Calculated properties

With PBEsol, we obtain for MnZnCaO$_4$ [I4mm, no. 107] (remark: doubtful) a CBM effective mass of 0.39 m_e.